Relaxed structures from a DFT study of Ge on Zr's site next to Ta on Zr's site in ZrO2 (P21/c)

They can include metastable forms and reference structures, such as a clean host or a free molecule. Learned potentials proposed many of the starting structures, and made any amorphous part.

A periodic cell (GeO96TaZr46, charge +1), relaxed in HSE06:
144
Lattice="-4.2653 -10.3944 -5.2491 4.2653 -10.3944 5.2491 -11.1837 5.1972 5.2491" pbc="T T T"
Zr -3.36 -10.236 -3.737
O -4.925 -9.064 -2.795
O -4.541 -11.727 -2.456
O -4.478 -6.518 -2.487
O -7.731 -9.496 -1.879
O -2.574 -4.253 -1.864
O -2.632 -14.704 -1.847
O -2.613 -9.515 -1.844
Zr -6.052 -10.606 -1.488
Zr -6.026 -5.397 -1.505
Zr -3.8 -13.214 -1.086
Zr -8.939 -8.017 -1.102
Zr -3.793 -8.024 -1.115
O -2.114 -17.299 -0.775
O -7.264 -12.072 -0.77
O -2.103 -12.103 -0.778
O -12.433 -6.868 -0.756
O -7.242 -6.884 -0.78
O -2.108 -6.883 -0.789
O -0.221 -14.364 -0.126
O -5.368 -14.337 -0.139
O -10.507 -9.128 -0.134
O -5.362 -9.124 -0.133
O -0.241 -9.126 -0.134
O -10.53 -3.941 -0.126
O -5.268 -3.897 -0.13
O -0.265 -3.941 -0.115
O -4.924 -11.661 0.147
O -10.068 -6.475 0.115
O -4.921 -6.442 0.141
O 0.347 -1.547 0.426
O -2.905 -3.428 0.746
O -3.037 -13.906 0.788
O -8.17 -8.72 0.765
O -3.035 -8.693 0.78
O -13.419 -3.512 0.766
O -8.17 -3.523 0.767
Zr -1.383 -17.968 1.122
Zr -6.498 -12.777 1.107
Zr -1.339 -12.781 1.106
Zr -11.634 -7.594 1.092
Zr -6.484 -7.566 1.107
Zr -1.339 -7.569 1.092
Zr -11.674 -2.389 1.079
Zr -6.485 -2.374 1.095
Ta -1.295 -2.318 1.122
Zr -4.251 -15.377 1.526
Zr 0.889 -15.391 1.519
Zr -9.395 -10.182 1.52
Zr -4.242 -10.169 1.534
Zr 0.882 -10.164 1.5
Zr -9.402 -4.983 1.519
Zr 0.899 -4.974 1.508
Zr -4.218 -4.947 1.517
Zr -4.261 0.218 1.512
O -7.702 -11.313 1.85
O -2.528 -11.293 1.844
O -2.541 -6.079 1.827
O -2.502 -0.973 1.816
O -7.695 -0.907 1.832
O -2.543 -16.511 1.858
O -12.828 -6.116 1.859
O -7.704 -6.118 1.856
O -0.69 -3.772 2.434
O -5.81 -14.267 2.495
O -0.649 -14.246 2.506
O -10.97 -9.079 2.499
O -5.81 -9.056 2.505
O -0.621 -9.051 2.505
O -10.979 -3.867 2.489
O -5.806 -3.859 2.483
O -5.804 1.332 2.489
O -5.372 -16.924 2.743
O -10.525 -11.746 2.744
O -10.502 -6.541 2.749
O -0.228 -6.512 2.749
O -10.53 -1.324 2.737
O -5.356 -1.326 2.736
O -5.364 -11.73 2.758
O -0.187 -11.717 2.754
O -5.354 -6.507 2.77
O -8.621 -14.664 3.374
O -3.468 -14.685 3.403
O -8.63 -9.487 3.403
O -3.469 -9.476 3.403
O 1.728 -9.513 3.402
O -8.634 -4.287 3.389
O -3.461 -4.256 3.37
O -8.634 0.922 3.391
Zr -6.94 -15.826 3.723
Zr -12.089 -10.635 3.712
Zr -6.947 -10.636 3.736
Zr -1.782 -10.617 3.728
Zr -12.08 -5.425 3.721
Zr -6.945 -5.419 3.731
Zr -1.796 -5.425 3.726
Zr -12.081 -0.22 3.722
Zr -6.948 -0.209 3.717
Zr -9.887 -13.28 4.124
Zr 0.539 -13.159 4.128
Zr -9.839 -8.026 4.145
Zr 0.474 -8.024 4.147
Zr -9.847 -2.815 4.13
Zr -4.697 -2.813 4.145
Zr -4.691 -13.22 4.15
Zr -4.704 -8.024 4.158
Zr -9.872 2.398 4.18
O -8.169 -12.113 4.459
O -2.978 -12.09 4.465
O 2.365 -11.963 4.503
O -8.155 -6.874 4.502
O -3.004 -6.865 4.474
O -8.15 -1.688 4.452
O -11.411 -14.677 4.951
O -6.27 -9.139 5.134
O -1.107 -9.134 5.123
O -6.257 -3.938 5.109
O -10.985 -11.742 5.377
O -5.824 -11.677 5.375
O -0.624 -11.656 5.364
O -10.956 -6.469 5.375
O -5.828 -6.486 5.449
O -0.65 -6.478 5.373
O -10.955 -1.268 5.363
O -5.814 -1.268 5.365
O -9.09 -8.693 6.039
O -3.915 -8.718 6.01
O 1.225 -8.726 6.016
O -9.088 -3.51 6.005
O -3.925 -3.528 6.014
O -9.025 1.618 6.001
Zr -2.233 -7.576 6.349
Zr -7.392 -2.379 6.334
Zr -7.41 -7.572 6.388
Zr -5.135 -10.171 6.773
Zr -5.153 -4.968 6.787
O -8.595 -11.299 7.085
O -3.478 -6.145 7.121
O -8.604 -0.928 7.099
O -8.587 -6.066 7.158
O -6.763 -3.875 7.718
O -6.685 -9.018 7.756
O -6.409 -6.409 8.199
Ge -7.928 -5.35 8.812

A periodic cell (GeO96TaZr46, charge -1), relaxed in HSE06:
144
Lattice="-4.2653 -10.3944 -5.2491 4.2653 -10.3944 5.2491 -11.1837 5.1972 5.2491" pbc="T T T"
Zr -3.373 -10.176 -3.725
O -4.937 -9.057 -2.741
O -4.486 -11.733 -2.491
O -4.472 -6.533 -2.518
O -2.591 -14.727 -1.854
O -7.747 -9.482 -1.837
O -2.607 -9.504 -1.828
O -2.605 -4.298 -1.836
Zr -6.048 -10.615 -1.515
Zr -6.038 -5.41 -1.536
Zr -3.802 -13.227 -1.106
Zr -8.945 -8.012 -1.095
Zr -3.808 -8.013 -1.102
O -2.099 -17.298 -0.794
O -7.272 -12.058 -0.782
O -2.105 -12.111 -0.802
O -12.41 -6.899 -0.801
O -7.243 -6.879 -0.779
O -2.095 -6.909 -0.795
O -0.225 -19.539 -0.106
O -5.375 -14.326 -0.127
O -0.238 -14.338 -0.123
O -10.515 -9.134 -0.123
O -5.377 -9.124 -0.115
O -0.191 -9.124 -0.113
O -10.517 -3.933 -0.112
O -5.371 -3.929 -0.127
O -0.233 -3.939 -0.119
O -4.912 -11.658 0.119
O -10.077 -6.464 0.132
O -4.904 -6.455 0.095
O -3.046 -13.902 0.776
O -8.189 -8.675 0.792
O -3.047 -8.69 0.79
O -13.356 -3.497 0.786
O -8.184 -3.511 0.786
O -3.04 -3.491 0.785
Zr -1.34 -17.974 1.093
Zr -6.488 -12.762 1.095
Zr -1.35 -12.776 1.099
Zr -11.652 -7.577 1.096
Zr -6.48 -7.557 1.098
Zr -1.346 -7.571 1.1
Zr -11.651 -2.386 1.094
Zr -6.488 -2.382 1.112
Zr -1.342 -2.37 1.103
Zr -4.255 -15.377 1.533
Zr 0.907 -15.365 1.519
Zr -9.393 -10.156 1.534
Zr -4.253 -10.169 1.538
Zr 0.895 -10.174 1.536
Zr -9.403 -4.976 1.539
Zr -4.25 -4.975 1.518
Zr 0.905 -4.991 1.517
Zr -4.251 0.22 1.536
O -2.535 -16.485 1.83
O -7.682 -11.265 1.833
O -2.551 -11.298 1.832
O -12.853 -6.101 1.835
O -2.53 -6.082 1.83
O -2.548 -0.895 1.848
O -7.704 -6.1 1.866
O -7.701 -0.916 1.855
O -0.663 -14.252 2.499
O -5.799 -14.241 2.516
O -10.981 -9.06 2.498
O -0.694 -9.052 2.498
O -5.824 -9.04 2.507
O -10.996 -3.872 2.499
O -5.807 -3.869 2.49
O -0.652 -3.869 2.496
O -5.823 1.335 2.505
O -10.487 -11.705 2.708
O -0.22 -11.722 2.747
O -10.534 -6.531 2.743
O -5.339 -6.509 2.686
O -0.205 -6.532 2.745
O -10.513 -1.355 2.744
O -5.301 -16.926 2.776
O -5.359 -11.715 2.755
O -5.374 -1.327 2.781
O -8.623 -14.658 3.43
O -3.469 -14.68 3.405
O -8.641 -9.478 3.413
O -3.497 -9.517 3.417
O 1.604 -9.527 3.429
O -8.67 -4.282 3.41
O -3.49 -4.294 3.413
O -8.64 0.9 3.403
Zr -6.915 -15.812 3.743
Zr -12.064 -10.628 3.718
Zr -6.937 -10.618 3.73
Zr -1.795 -10.607 3.725
Zr -12.085 -5.416 3.723
Zr -6.937 -5.406 3.744
Zr -1.792 -5.418 3.728
Zr -12.081 -0.218 3.711
Zr -6.954 -0.216 3.737
Zr -9.86 -13.215 4.135
Zr -4.728 -7.985 4.147
Zr 0.456 -8.019 4.15
Zr -9.84 -2.805 4.148
Zr -9.868 2.367 4.141
Zr -4.686 -13.21 4.154
Zr 0.464 -13.202 4.155
Zr -9.85 -8.004 4.16
Zr -4.712 -2.833 4.179
O -2.98 -6.909 4.448
O -8.152 -12.078 4.467
O -2.982 -12.095 4.471
O 2.148 -12.075 4.48
O -8.26 -6.813 4.488
O -8.169 -1.663 4.521
O -6.456 -3.729 5.026
O -6.267 -9.182 5.132
O -1.111 -9.134 5.13
O -5.921 -6.599 5.179
O -10.952 -11.659 5.352
O -5.802 -11.686 5.374
O -0.659 -11.661 5.389
O -10.991 -6.457 5.38
O -0.651 -6.463 5.371
O -10.958 -1.261 5.372
O -5.872 -1.275 5.434
O -10.956 3.927 5.401
O -9.082 -8.694 6.037
O -3.947 -8.667 6.049
O 1.215 -8.689 6.045
O -3.902 -3.446 6.022
O -9.072 1.672 6.042
O -9.033 -3.445 6.071
Zr -2.219 -7.583 6.344
Zr -7.364 -7.542 6.337
Ta -7.353 -2.422 6.354
Zr -5.142 -10.177 6.761
Ge -4.855 -4.948 6.841
O -8.586 -11.302 7.088
O -8.612 -6.073 7.075
O -3.268 -6.026 7.085
O -8.529 -0.973 7.054
O -6.709 -9.126 7.732
O -6.951 -3.658 7.809
O -6.409 -6.668 8.072
Zr -7.815 -5.419 8.949

A periodic cell (GeO96TaZr46, charge +1), relaxed in DD-r2SCAN (20.6% exact exchange):
144
Lattice="-4.2734 -10.3983 -5.2344 4.2734 -10.3983 5.2344 -11.1317 5.1992 5.2344" pbc="T T T"
Zr -3.371 -10.24 -3.723
O -4.934 -9.064 -2.776
O -4.534 -11.729 -2.454
O -4.468 -6.52 -2.484
O -7.732 -9.515 -1.855
O -2.651 -14.728 -1.82
O -2.632 -9.536 -1.816
O -2.588 -4.268 -1.839
Zr -6.04 -10.603 -1.48
Zr -6.013 -5.39 -1.499
Zr -3.798 -13.21 -1.08
Zr -8.92 -8.012 -1.097
Zr -3.791 -8.017 -1.108
O -2.094 -17.326 -0.789
O -7.236 -12.092 -0.778
O -2.086 -12.126 -0.793
O -12.388 -6.886 -0.769
O -7.21 -6.904 -0.794
O -2.091 -6.903 -0.803
O -0.243 -19.877 -0.283
O -0.231 -14.365 -0.117
O -5.363 -14.34 -0.13
O -10.486 -9.13 -0.126
O -5.357 -9.126 -0.121
O -0.251 -9.126 -0.125
O -10.51 -3.941 -0.117
O -5.26 -3.894 -0.12
O -0.277 -3.934 -0.105
O -4.904 -11.661 0.143
O -10.033 -6.472 0.111
O -4.899 -6.439 0.136
O -3.043 -13.886 0.807
O -8.16 -8.7 0.784
O -3.042 -8.67 0.801
O -13.398 -3.488 0.788
O -8.161 -3.501 0.785
O -2.902 -3.409 0.758
Zr -1.371 -17.98 1.118
Zr -6.476 -12.785 1.108
Zr -1.331 -12.788 1.105
Zr -11.597 -7.598 1.092
Zr -6.461 -7.57 1.107
Zr -1.331 -7.574 1.091
Zr -11.639 -2.391 1.08
Zr -6.462 -2.378 1.093
Ta -1.286 -2.316 1.118
Zr -4.234 -15.386 1.524
Zr 0.889 -15.397 1.516
Zr -9.366 -10.189 1.518
Zr -4.228 -10.175 1.533
Zr 0.882 -10.17 1.499
Zr -9.373 -4.986 1.517
Zr 0.898 -4.977 1.506
Zr -4.202 -4.949 1.514
Zr -4.245 0.215 1.511
O -2.513 -16.496 1.835
O -7.66 -11.294 1.832
O -2.5 -11.272 1.821
O -12.772 -6.094 1.837
O -7.661 -6.097 1.836
O -2.51 -6.055 1.805
O -2.479 -0.958 1.802
O -7.653 -0.883 1.811
O -0.687 -3.764 2.435
O -5.793 -14.269 2.496
O -0.645 -14.246 2.508
O -10.938 -9.078 2.5
O -5.795 -9.054 2.509
O -0.619 -9.051 2.507
O -10.948 -3.863 2.49
O -5.79 -3.856 2.487
O -5.787 1.336 2.49
O -5.34 -16.93 2.732
O -10.48 -11.755 2.732
O -5.332 -11.733 2.747
O -0.17 -11.719 2.742
O -10.457 -6.542 2.737
O -0.211 -6.514 2.737
O -10.484 -1.323 2.726
O -5.326 -1.326 2.727
O -5.321 -6.507 2.758
O -8.602 -14.685 3.386
O -3.461 -14.709 3.414
O -8.612 -9.509 3.416
O -3.464 -9.497 3.414
O 1.726 -9.528 3.409
O -8.614 -4.305 3.4
O -3.453 -4.271 3.378
O -8.614 0.905 3.401
Zr -6.906 -15.823 3.715
Zr -12.042 -10.63 3.704
Zr -6.914 -10.631 3.729
Zr -1.763 -10.613 3.72
Zr -12.033 -5.418 3.713
Zr -6.91 -5.412 3.723
Zr -1.775 -5.417 3.716
Zr -12.033 -0.209 3.715
Zr -6.914 -0.201 3.71
Zr -9.849 -13.276 4.12
Zr -4.664 -13.217 4.141
Zr 0.557 -13.151 4.121
Zr -9.799 -8.019 4.136
Zr 0.487 -8.02 4.136
Zr -9.807 -2.807 4.121
Zr -4.672 -2.806 4.14
Zr -4.679 -8.017 4.151
Zr -9.831 2.408 4.169
O -8.119 -12.133 4.434
O -2.939 -12.113 4.436
O -2.965 -6.882 4.446
O -8.097 -1.707 4.426
O 2.388 -11.965 4.477
O -8.102 -6.891 4.476
O -6.243 -9.14 5.13
O -1.093 -9.136 5.116
O -6.23 -3.939 5.109
O -0.596 -11.655 5.346
O -10.899 -1.26 5.344
O -5.773 -1.263 5.349
O -10.927 -11.736 5.358
O -5.782 -11.676 5.356
O -10.899 -6.465 5.356
O -5.785 -6.484 5.431
O -0.621 -6.476 5.354
O -10.781 3.658 5.654
O -9.06 -8.669 6.044
O -3.897 -8.698 6.013
O 1.23 -8.709 6.018
O -9.057 -3.488 6.007
O -3.91 -3.508 6.02
O -8.99 1.638 6.003
Zr -2.201 -7.581 6.333
Zr -7.349 -2.383 6.32
Zr -7.366 -7.575 6.375
Zr -5.098 -10.177 6.756
Zr -5.12 -4.975 6.777
O -8.528 -11.276 7.049
O -3.43 -6.125 7.087
O -8.522 -6.045 7.129
O -8.541 -0.905 7.065
O -6.646 -9.015 7.744
O -6.743 -3.883 7.717
O -6.356 -6.403 8.176
Ge -7.868 -5.333 8.782

A periodic cell (GeO96TaZr46, charge -1), relaxed in DD-r2SCAN (20.6% exact exchange):
144
Lattice="-4.2734 -10.3983 -5.2344 4.2734 -10.3983 5.2344 -11.1317 5.1992 5.2344" pbc="T T T"
Zr -3.38 -10.187 -3.716
O -4.941 -9.06 -2.728
O -4.476 -11.74 -2.491
O -4.462 -6.54 -2.517
O -2.607 -14.753 -1.831
O -7.751 -9.512 -1.811
O -2.624 -9.53 -1.805
O -2.621 -4.323 -1.811
Zr -6.036 -10.616 -1.511
Zr -6.025 -5.408 -1.532
Zr -3.797 -13.227 -1.104
Zr -8.925 -8.011 -1.091
Zr -3.803 -8.012 -1.1
O -2.083 -17.325 -0.807
O -7.237 -12.091 -0.798
O -2.085 -12.138 -0.82
O -12.361 -6.922 -0.822
O -7.208 -6.907 -0.797
O -2.077 -6.936 -0.813
O -0.231 -19.549 -0.103
O -5.368 -14.334 -0.12
O -0.248 -14.347 -0.116
O -10.493 -9.139 -0.117
O -5.37 -9.131 -0.11
O -0.199 -9.129 -0.107
O -10.495 -3.937 -0.107
O -5.364 -3.933 -0.12
O -0.24 -3.943 -0.114
O -4.889 -11.66 0.112
O -10.04 -6.465 0.125
O -4.883 -6.455 0.09
O -3.052 -13.885 0.794
O -8.18 -8.655 0.811
O -3.053 -8.669 0.809
O -13.329 -3.482 0.796
O -8.175 -3.49 0.804
O -3.046 -3.469 0.803
Zr -1.331 -17.987 1.09
Zr -6.46 -12.771 1.094
Zr -1.34 -12.787 1.097
Zr -11.612 -7.585 1.092
Zr -6.456 -7.566 1.095
Zr -1.337 -7.579 1.098
Zr -11.613 -2.393 1.09
Zr -6.463 -2.39 1.109
Zr -1.332 -2.376 1.099
Zr -4.239 -15.389 1.528
Zr 0.908 -15.377 1.514
Zr -9.362 -10.167 1.528
Zr -4.236 -10.178 1.533
Zr 0.897 -10.183 1.531
Zr -9.371 -4.983 1.536
Zr -4.233 -4.983 1.514
Zr 0.908 -4.999 1.513
Zr -4.235 0.214 1.532
O -2.505 -16.47 1.806
O -2.519 -11.278 1.806
O -7.635 -11.246 1.806
O -12.793 -6.082 1.81
O -7.658 -6.08 1.842
O -2.499 -6.061 1.806
O -7.654 -0.893 1.828
O -2.517 -0.874 1.825
O -0.659 -14.257 2.498
O -5.777 -14.243 2.516
O -10.948 -9.063 2.495
O -0.689 -9.055 2.498
O -5.806 -9.042 2.505
O -10.962 -3.871 2.498
O -5.787 -3.869 2.49
O -0.648 -3.87 2.495
O -5.804 1.337 2.504
O -10.442 -11.714 2.693
O -5.326 -11.722 2.74
O -0.202 -11.729 2.733
O -10.488 -6.536 2.729
O -5.306 -6.516 2.673
O -0.187 -6.538 2.731
O -10.465 -1.358 2.729
O -5.272 -16.937 2.762
O -5.34 -1.333 2.769
O -8.601 -14.686 3.423
O -3.464 -14.712 3.416
O 1.599 -9.551 3.436
O -8.622 -9.508 3.422
O -3.492 -9.547 3.43
O -8.647 -4.305 3.419
O -3.484 -4.319 3.427
O -8.619 0.877 3.41
Zr -6.877 -15.813 3.733
Zr -12.016 -10.629 3.707
Zr -6.902 -10.617 3.719
Zr -1.774 -10.607 3.715
Zr -12.035 -5.414 3.713
Zr -6.902 -5.405 3.737
Zr -1.77 -5.416 3.718
Zr -12.031 -0.215 3.701
Zr -6.919 -0.212 3.727
Zr -9.819 -13.216 4.119
Zr -4.657 -13.21 4.142
Zr 0.478 -13.202 4.143
Zr -9.81 -8.004 4.148
Zr -4.698 -7.984 4.134
Zr 0.471 -8.018 4.138
Zr -9.799 -2.802 4.136
Zr -9.825 2.371 4.127
Zr -4.686 -2.831 4.169
O -8.096 -12.107 4.432
O -2.937 -12.126 4.437
O 2.173 -12.099 4.449
O -2.936 -6.936 4.415
O -8.207 -6.839 4.453
O -8.119 -1.678 4.492
O -6.43 -3.728 5.017
O -6.237 -9.188 5.122
O -1.096 -9.139 5.123
O -5.883 -6.605 5.157
O -10.893 -11.664 5.33
O -0.621 -6.464 5.35
O -5.759 -11.69 5.351
O -0.629 -11.663 5.368
O -10.932 -6.458 5.359
O -10.9 -1.259 5.351
O -5.831 -1.276 5.411
O -10.896 3.93 5.379
O -9.051 -8.678 6.039
O 1.218 -8.672 6.048
O -3.887 -3.425 6.035
O -9.038 1.694 6.043
O -3.931 -8.642 6.056
O -8.998 -3.426 6.07
Zr -7.315 -7.552 6.319
Zr -2.189 -7.59 6.327
Ta -7.31 -2.428 6.336
Zr -5.103 -10.187 6.742
Ge -4.788 -4.945 6.822
O -8.521 -11.289 7.049
O -8.544 -6.054 7.034
O -3.204 -5.987 7.037
O -8.467 -0.956 7.018
O -6.668 -9.132 7.715
O -6.913 -3.653 7.791
O -6.358 -6.68 8.044
Zr -7.753 -5.416 8.918

A periodic cell (GeO96TaZr46, charge +1), relaxed in r2SCAN:
144
Lattice="-4.2817 -10.4501 -5.2588 4.2817 -10.4501 5.2588 -11.1779 5.2251 5.2588" pbc="T T T"
Zr -3.38 -10.288 -3.742
O -4.95 -9.107 -2.788
O -4.542 -11.786 -2.463
O -4.477 -6.552 -2.494
O -7.758 -9.565 -1.858
O -2.658 -14.805 -1.823
O -2.639 -9.587 -1.82
O -2.596 -4.293 -1.843
Zr -6.058 -10.66 -1.484
Zr -6.03 -5.422 -1.504
Zr -3.812 -13.281 -1.088
Zr -8.951 -8.056 -1.104
Zr -3.805 -8.062 -1.115
O -2.099 -17.417 -0.798
O -7.26 -12.156 -0.786
O -2.093 -12.19 -0.802
O -12.43 -6.925 -0.779
O -7.234 -6.941 -0.802
O -2.097 -6.941 -0.812
O -0.243 -19.972 -0.278
O -5.385 -14.412 -0.132
O -0.235 -14.438 -0.12
O -10.526 -9.176 -0.128
O -5.379 -9.172 -0.122
O -0.256 -9.172 -0.128
O -10.551 -3.961 -0.119
O -0.278 -3.957 -0.107
O -5.282 -3.914 -0.123
O -4.918 -11.718 0.146
O -10.065 -6.503 0.113
O -4.913 -6.47 0.139
O -3.055 -13.952 0.815
O -8.191 -8.74 0.793
O -3.054 -8.709 0.809
O -13.445 -3.502 0.797
O -8.191 -3.514 0.794
O -2.915 -3.425 0.767
Zr -1.374 -18.065 1.125
Zr -6.498 -12.844 1.115
Zr -1.336 -12.847 1.112
Zr -11.637 -7.632 1.099
Zr -6.483 -7.603 1.114
Zr -1.335 -7.606 1.098
Zr -11.679 -2.398 1.088
Zr -6.484 -2.385 1.101
Ta -1.294 -2.322 1.123
Zr -4.253 -15.458 1.529
Zr 0.888 -15.469 1.521
Zr -9.403 -10.235 1.523
Zr -4.247 -10.221 1.538
Zr 0.876 -10.216 1.503
Zr -9.409 -5.006 1.522
Zr -4.22 -4.968 1.519
Zr 0.897 -4.996 1.511
Zr -4.265 0.221 1.516
O -2.524 -16.575 1.839
O -7.689 -11.347 1.836
O -2.511 -11.325 1.825
O -12.818 -6.12 1.84
O -7.69 -6.123 1.84
O -2.521 -6.081 1.808
O -2.49 -0.957 1.807
O -7.682 -0.884 1.815
O -0.695 -3.78 2.445
O -5.82 -14.339 2.507
O -0.654 -14.316 2.518
O -10.983 -9.123 2.51
O -5.822 -9.098 2.519
O -0.631 -9.095 2.517
O -10.993 -3.883 2.5
O -5.817 -3.875 2.497
O -5.814 1.344 2.5
O -5.359 -17.015 2.746
O -10.516 -11.816 2.745
O -10.521 -1.332 2.739
O -5.345 -1.334 2.741
O -5.352 -11.792 2.761
O -0.173 -11.778 2.755
O -10.494 -6.576 2.751
O -5.34 -6.54 2.772
O -0.213 -6.547 2.752
O -8.638 -14.762 3.407
O -3.478 -14.786 3.435
O -8.647 -9.56 3.437
O 1.718 -9.578 3.428
O -3.481 -9.548 3.435
O -8.649 -4.331 3.421
O -3.47 -4.295 3.4
O -8.65 0.905 3.423
Zr -6.933 -15.907 3.735
Zr -12.087 -10.688 3.723
Zr -6.941 -10.689 3.749
Zr -1.773 -10.671 3.739
Zr -12.079 -5.45 3.731
Zr -6.937 -5.444 3.743
Zr -1.784 -5.448 3.735
Zr -12.078 -0.216 3.734
Zr -6.941 -0.207 3.73
Zr -9.889 -13.345 4.139
Zr 0.551 -13.222 4.137
Zr -9.849 -2.827 4.138
Zr -4.688 -13.287 4.158
Zr -9.841 -8.064 4.154
Zr -4.703 -8.062 4.168
Zr 0.48 -8.063 4.154
Zr -4.696 -2.824 4.157
Zr -9.873 2.415 4.186
O -8.151 -12.198 4.449
O -8.13 -1.72 4.441
O -2.955 -12.176 4.452
O 2.385 -12.033 4.497
O -8.135 -6.93 4.491
O -2.981 -6.92 4.461
O -1.108 -9.182 5.139
O -6.262 -3.959 5.132
O -6.274 -9.186 5.152
O -10.969 -11.792 5.384
O -5.805 -11.734 5.383
O -0.603 -11.713 5.373
O -10.942 -6.497 5.381
O -0.626 -6.507 5.381
O -10.94 -1.267 5.371
O -5.797 -1.269 5.375
O -5.808 -6.516 5.457
O -10.825 3.678 5.679
O -3.919 -8.737 6.047
O -9.098 -3.503 6.041
O -9.029 1.651 6.038
O 1.227 -8.75 6.051
O -9.1 -8.709 6.077
O -3.932 -3.521 6.054
Zr -7.398 -7.609 6.406
Zr -2.215 -7.614 6.364
Zr -7.382 -2.39 6.352
Zr -5.126 -10.224 6.786
Zr -5.146 -4.995 6.805
O -8.567 -11.328 7.076
O -3.449 -6.151 7.114
O -8.579 -0.906 7.093
O -8.565 -6.074 7.155
O -6.682 -9.061 7.778
O -6.78 -3.902 7.754
O -6.383 -6.441 8.21
Ge -7.908 -5.36 8.821

A periodic cell (GeO96TaZr46, charge -1), relaxed in r2SCAN:
144
Lattice="-4.2817 -10.4501 -5.2588 4.2817 -10.4501 5.2588 -11.1779 5.2251 5.2588" pbc="T T T"
Zr -3.388 -10.232 -3.735
O -4.958 -9.104 -2.742
O -4.484 -11.8 -2.502
O -4.472 -6.573 -2.527
O -2.613 -14.829 -1.835
O -7.776 -9.563 -1.814
O -2.631 -9.582 -1.807
O -2.629 -4.347 -1.815
Zr -6.053 -10.674 -1.516
Zr -6.043 -5.44 -1.536
Zr -3.81 -13.298 -1.111
Zr -8.958 -8.056 -1.099
Zr -3.817 -8.057 -1.106
O -2.089 -17.415 -0.816
O -7.261 -12.155 -0.809
O -2.09 -12.202 -0.829
O -12.403 -6.961 -0.828
O -2.082 -6.974 -0.822
O -7.232 -6.946 -0.806
O -0.237 -19.646 -0.105
O -5.39 -14.407 -0.122
O -0.252 -14.419 -0.118
O -10.534 -9.186 -0.119
O -5.392 -9.177 -0.111
O -0.204 -9.175 -0.108
O -10.536 -3.957 -0.109
O -5.386 -3.954 -0.121
O -0.244 -3.962 -0.116
O -4.904 -11.718 0.113
O -10.072 -6.496 0.127
O -4.897 -6.487 0.093
O -3.064 -13.95 0.802
O -8.212 -8.694 0.82
O -3.065 -8.709 0.818
O -13.379 -3.492 0.808
O -8.206 -3.502 0.813
O -3.058 -3.483 0.812
Zr -1.335 -18.071 1.098
Zr -6.485 -12.833 1.099
Zr -1.344 -12.845 1.104
Zr -11.653 -7.618 1.1
Zr -6.48 -7.599 1.103
Zr -1.341 -7.613 1.105
Zr -11.654 -2.399 1.097
Zr -6.486 -2.397 1.116
Zr -1.336 -2.383 1.106
Zr -4.258 -15.46 1.532
Zr 0.907 -15.448 1.519
Zr -9.399 -10.214 1.532
Zr -4.256 -10.225 1.538
Zr 0.898 -10.229 1.536
Zr -9.409 -5.003 1.54
Zr -4.252 -5.003 1.519
Zr 0.908 -5.019 1.518
Zr -4.254 0.22 1.537
O -2.516 -16.549 1.81
O -7.664 -11.298 1.808
O -2.53 -11.331 1.809
O -12.84 -6.109 1.813
O -7.686 -6.104 1.844
O -2.511 -6.088 1.809
O -7.684 -0.893 1.831
O -2.528 -0.875 1.827
O -5.806 -14.315 2.525
O -0.668 -14.326 2.509
O -10.993 -9.108 2.506
O -5.833 -9.086 2.516
O -0.697 -9.099 2.508
O -11.007 -3.889 2.508
O -5.815 -3.888 2.501
O -0.657 -3.889 2.505
O -5.831 1.344 2.514
O -10.48 -11.775 2.707
O -0.202 -11.787 2.747
O -10.525 -6.57 2.743
O -0.188 -6.571 2.745
O -5.326 -6.548 2.69
O -10.503 -1.364 2.742
O -5.292 -17.022 2.774
O -5.346 -11.781 2.754
O -5.36 -1.34 2.782
O -3.482 -14.789 3.438
O -8.658 -9.56 3.443
O -8.684 -4.332 3.442
O -3.502 -4.345 3.447
O -8.654 0.878 3.431
O -8.64 -14.765 3.453
O -3.509 -9.596 3.45
O 1.603 -9.6 3.456
Zr -12.061 -10.687 3.726
Zr -6.929 -10.675 3.737
Zr -1.784 -10.663 3.734
Zr -12.081 -5.445 3.732
Zr -1.78 -5.448 3.737
Zr -12.077 -0.22 3.72
Zr -6.946 -0.219 3.746
Zr -6.907 -15.898 3.751
Zr -6.928 -5.434 3.756
Zr -9.86 -13.286 4.137
Zr -9.865 2.379 4.144
Zr -4.682 -13.28 4.159
Zr 0.472 -13.272 4.16
Zr 0.465 -8.063 4.155
Zr -9.851 -8.05 4.164
Zr -4.722 -8.027 4.152
Zr -4.709 -2.85 4.187
Zr -9.842 -2.82 4.152
O -8.13 -12.17 4.448
O -2.952 -6.973 4.431
O -2.954 -12.189 4.452
O 2.177 -12.163 4.463
O -8.234 -6.882 4.466
O -8.153 -1.693 4.505
O -6.459 -3.754 5.045
O -6.27 -9.23 5.144
O -1.11 -9.185 5.145
O -5.898 -6.627 5.195
O -10.935 -11.72 5.357
O -5.783 -11.745 5.377
O -0.635 -11.72 5.394
O -10.972 -6.489 5.385
O -0.627 -6.495 5.376
O -10.942 -1.265 5.376
O -5.856 -1.283 5.437
O -10.938 3.951 5.403
O -9.091 -8.716 6.072
O -3.953 -8.684 6.087
O 1.214 -8.712 6.08
O -9.039 -3.441 6.102
O -3.912 -3.439 6.064
O -9.078 1.705 6.076
Zr -7.347 -7.586 6.35
Zr -2.203 -7.624 6.359
Ta -7.343 -2.437 6.367
Zr -5.131 -10.232 6.771
Ge -4.833 -4.972 6.853
O -8.506 -0.959 7.046
O -8.559 -11.339 7.076
O -8.58 -6.08 7.061
O -3.233 -6.024 7.069
O -6.705 -9.172 7.75
O -6.943 -3.678 7.822
O -6.377 -6.704 8.077
Zr -7.79 -5.448 8.963
